Simulation summary

Calculations on Eu substituting for Sr in SrCaAu2Sn2 in P-3m1 (1 in 6) with DFT (r2SCAN) yield a substitution energy E_sub of -0.03 eV.

Calculations on Al6GaHf4Zn5 in Fmmm (middle pair) with DFT (r2SCAN) yield a cell length a of 8.047 Å, a lattice parameter b of 15.99 Å, a c-axis length of 16.16 Å and a minimum Ga–Ga separation of 3.993 Å.

With rVV10, we obtain for a free-standing 2D crystal of Mn2NbS6 in C2/m (layer count 1) a workfunction of 5.68 eV.

Calculations on the (11-20) surface of RbLi2InCl6 in R-3 (12.7 Å film) with HSEsol+SOC (remark: doubtful: it includes the strain energy of another functional's geometry) yield a surface energy of 0.21 J/m2.

With hybrid DFT (HSE06), we obtain for the (010) face of MnNaO4Rb2 in P21/m (8.9 Å thick) a calculated bandgap energy of 3.17 eV.

With hybrid DFT (HSE06), we obtain for a neutral Ti(Si) center in C2SiTaTi2 in P-3m1 (periodic cell with 48 atoms) a near-Fermi-level density of states (DOS, window half-width ≈ 0.4 eV) of 0.249 states/eV per atom.

With hybrid DFT (HSE06), we obtain for AlGa6N7 in R3m a calculated maximum gap around the Fermi energy of 3.274 eV and a calculated gap between the highest occupied and lowest unoccupied levels of 3.274 eV.

With r2SCAN+rVV10, we obtain for a sheet of WMo2S3Te3 in Cm (1 layer) a formation enthalpy of -0.49 eV per atom.

With r2SCAN+SOC, we obtain for a Hf(Ti) center in Al2CuTi in Cm (site fraction 1/9) a near-Fermi-level density of states (DOS, window half-width ≈ 0.4 eV) of 0.594 states/eV per atom.

With DFT (PBEsol), we obtain for AuZnGe in F-43m a near-Fermi-level density of states (DOS, window half-width ≈ 0.4 eV) of 0.275 states/eV per atom.

With DFT (r2SCAN), we obtain for As5Ca8Se in I-4 a cell length a of 8.911 Å and a c-axis length of 8.927 Å.

With r2SCAN+rVV10, we obtain for the (110) face of CuNi5 in P4/mmm (6.9 Å thick) (remark: doubtful: it includes the strain energy of another functional's geometry) a surface energy of 2.76 J/m2.